{"formula": "hydroxylated monoclinic HfO2(-111), with 2.3 terminal OH and 2.3 bridging OH per nm²", "case": "reaction O-H* + O-SiH(NMe2)2* → (O)2SiH(NMe2)* + HNMe2 (later ligand exchange; following O-H* + SiH(NMe2)3 → O-SiH(NMe2)2* + HNMe2; the grafted Si is bonded to one O of the surface), 1.31 nm² cell", "xc": "r2SCAN+rVV10", "remark": "not checked against measurements; includes a rearrangement after desorption; other bonds change too; the by-product is still bonded", "energy required to desorb the gaseous product [eV]": -0.16}
{"formula": "a free-standing (101) film of 6 cation layers cut from anatase (I41/amd) TiO2", "case": "2×1 cell, bare, doped with 2 Nd for Ti and 1 O vacancy per 39 Å² cell, dopants in the outermost cation layer", "xc": "r2SCAN on r2SCAN+rVV10 geometries", "remark": "not checked against measurements", "solution energy (taking up hexagonal Nd2O3 and giving off rutile TiO2) [eV per Nd]": 0.482, "Δ(E_vac,near − E_vac,far) on doping (faces near to and far from the dopants) [eV]": -1.76}
{"formula": "SiClF3 adsorbed on Si-terminated HfSi(210) (axes b < c < a)", "xc": "rev-vdW-DF2", "shortest interfacial F–Hf bond, adsorbate F to surface Hf [angstrom]": 2.48, "longest intra-adsorbate F-Si bond length [angstrom]": 1.61, "Si–Cl bond length in the adsorbate [angstrom]": 2.00}
{"formula": "shorted parallel-plate capacitor made of (0001)-oriented WZ Al0.67Sc0.33N and (111)-oriented, titanium-terminated TiN electrodes", "case": "8 cation planes thick, ordered alloy with zigzag chains of the rarer cation, rock-salt TiN strained to fit the film, abrupt single-domain model, polarized from bottom to top, with one N vacancy in the layer of cation plane 3 from the bottom, one per 55 Å², neutral cell", "xc": "PBEsol with a finer k-mesh on r2SCAN+rVV10 geometries", "remark": "not checked against measurements; the electrode is strained by up to 5.6%", "vacancy formation energy E_f (N2 reference at 0 K, no correction) [eV]": 4.40}
{"formula": "amorphous indium gallium zinc oxide with an atomic ratio of In:Ga:Zn = 1:3:6", "case": "O atom (bonded to 4 Zn; 2.97 Å from the defect) at an O vacancy holding one H (charge +1; as H on metal; the missing O was bonded to 1 Ga and 2 Zn; nearest metals Zn at 1.8 Å, Ga at 1.8 Å, Ga at 2.8 Å, Zn at 2.9 Å and Zn at 3.4 Å)", "xc": "HSE06 on r2SCAN geometries", "remark": "such values missed their lab check; a learned potential made the glass; the sign means little, as η is near 1", "electric quadrupole coupling constant C_Q of the O-17 nucleus [MHz]": 1.07}
{"formula": "dried amorphous SiO2 surface with strained, exposed Si and a free OH density of 1.4 nm⁻²", "case": "surface Si atom (bonded to 4 O, and to C of the adsorbate; 1.4 Å below the adsorbate-free surface's top heavy atom) beside intact adsorbed MgCp2, adsorption density 0.69 nm⁻²", "xc": "r2SCAN+rVV10", "remark": "one small patch, and a learned potential made the glass; the surface is metastable, as it has a lower form; partly dissociated, with a bond stretched by over 18%; at best metastable, as a reacted form is lower", "shortest Si–O bond [angstrom]": 1.67, "length of the longest silicon–oxygen bond [angstrom]": 1.99, "silicon–carbon bond distance to the adsorbate [angstrom]": 1.95}
{"formula": "amorphous In-Zn oxide (In:Zn = 5:1)", "case": "In atom (with a share of the trapped electrons; neighbours O at 2.09, 2.11 and 2.15 Å; nearest metal In at 2.78 Å; 4.36 Å from the defect) at interstitial H (charge -1; as a hydroxyl; nearest metals Zn at 2.2 Å, In at 2.3 Å, In at 2.6 Å, In at 2.8 Å and In at 3.4 Å)", "xc": "LAK on r2SCAN geometries", "remark": "such values missed their lab check, which had only other elements; a learned potential made the glass; it may ionize in a larger cell; metals trap two of the electrons, and in HSE06 such forms are almost never as stable as charge +1; the sign means little, as η is near 1", "¹¹⁵In quadrupolar coupling constant C_Q [MHz]": 211, "asymmetry parameter η of the electric field gradient tensor": 0.95}
{"formula": "pre-reaction complex of the gas-phase ligand exchange Ta(CH3)3Cl2 + GeH4 → TaH(CH3)2Cl2 + GeH3CH3", "case": "multiplicity: singlet", "xc": "r2SCAN-D4//ωB97X-D3(BJ)", "remark": "not checked against measurements", "298 K enthalpy referenced to the isolated reactants [kJ mol⁻¹]": -2.9}
{"formula": "SiO2 on (001) silicon", "case": "added C atom (bonded to 3 H at 1.08 to 1.09 Å and 1 Si at 1.86 Å; 0.7 Å into the amorphous SiO2 from the interface) at a Si dangling bond (backed by three Si, a model of the Pb1 centre) with added CH3 (charge 0; 0.5 Å into the amorphous SiO2 from the interface) in a stack", "xc": "PBEsol ΔSCF on HSE06 geometries", "remark": "atoms' shifts narrowly missed their lab check; one small model of the interface", "Si-VBM-referenced C 1s binding energy E_b with single-line calibration to experiment [eV]": 283.48}
{"formula": "Si2Cl6/Si-terminated Mo3Si(110) with an O precoverage of 14.8 nm⁻²", "case": "A = 1.35 nm²", "xc": "RPBE//rev-vdW-DF2", "remark": "the same calculation in rev-vdW-DF2 missed its lab check on clean surfaces; the surface itself rearranges; the layer rearranges into a lower form than its reference; the layer has a lower arrangement that the search missed", "adsorption energy ΔE_ads (exothermic negative) [eV]": 0.22}
{"formula": "clean Mo(110) surface", "case": "band of the C-H stretch of CH bonded to two C and Mo (one mode per cell) at the reacting site before the step C5H5* → C5H4* + H* (earlier: Cp is adsorbed alone), simulation cell of 1.1 nm²", "xc": "DFT-PBEsol", "mean length of the bonds involved in the stretch [angstrom]": 1.091}
{"formula": "rutile cell of 16 TiO2 formula units in which 1 Gd and 1 Ta occupy Ti sites", "case": "stress-free Cm structure, most stable atomic arrangement found, ideal rutile cell setting (a ≤ b)", "xc": "DFT-PBEsol", "remark": "not checked against measurements; the rutile cell can't hold a distortion that may lower it; functionals disagree on how polar it is; the cell is polar, so this may be a frozen ferroelectric's response; undoped rutile TiO2 comes out much too soft; includes local shifts around the defects", "ionic polarization calculated from formal charges [μC/cm2]": 14.3}
{"formula": "reaction Pt(CH3)3(Cp)* → Pt(CH3)3* + (Cp)* on Si-terminated PtSi(011) (axes b < a < c) precovered with 3.8 N(CH3)2 per nm²", "case": "A = 1.58 nm²", "xc": "harmonic transition-state theory on RPBE//rev-vdW-DF2", "remark": "DFT didn't follow the whole path; may be too fast, as any rise to the separated fragments isn't counted; the reactant is unbound in this method, so this means little", "log₁₀ of the forward rate constant k_f (s⁻¹) at 200 °C": -12.4, "log₁₀ of the forward rate constant k_f (s⁻¹) at 300 °C": -8.2, "log₁₀ of the forward rate constant k_f (s⁻¹) at 400 °C": -5.2}
{"formula": "reaction in which HCl cleaves the Ge–N bond of GeF3-NHGe(OH)3, a model fragment of an oxidised germanium nitride surface, in an aqueous medium", "case": "associative alternative to the most favorable pathway found, 1 M etchant as a preformed complex, 3 added explicit waters", "xc": "r2SCAN-D4/SMD//B3LYP-D4", "remark": "this method missed its lab check; rough, as a constrained structure stands in for a saddle", "ΔG‡ at 25 °C (maximum rise in G from the reactants or any prior minimum) [kJ mol⁻¹]": 47.1}
{"formula": "silicon carbodiimide nitride (Si2CN4)", "sg": "Aea2", "case": "Er substitutional on C", "xc": "DD-RSH-CAM", "remark": "the carriers may be the host's own; a charge may not be stable; this method missed its lab check; 4f levels left out", "ε(−/2−) − E_v [eV]": 5.34, "E_c − ε(−/2−) [eV]": 2.12}
{"formula": "stibnite antimony trisulfide", "sg": "Pnma", "case": "O substitutional on S, substitutional on Wyckoff letter c (multiplicity 4), antimony coordination number 3, mean neighbour distance 2.63 Å", "xc": "r2SCAN+rVV10", "nearest-neighbor O-Sb distance (charge state -2) [angstrom]": 2.03, "Δr(O) from the lattice site, q = -2 [angstrom]": 0.48}